When Ir on Hf's site in monoclinic HfO2 in P21/c (net spin 0 μB at charge -5 and 1 μB at charge -6, in a metastable form at charge -5) is calculated with DD-r2SCAN (remark: the same atoms are lower as another defect; an unsure charge correction; the carrier changes its orbital on the way; such barriers missed their lab check, and real ones can be far lower), the classical thermal barrier for electron capture from the 1D configuration-coordinate model, starting charge state -5 is 0.18 eV and the Marcus-theory energy barrier to electron capture, initial charge -5 is 0.14 eV.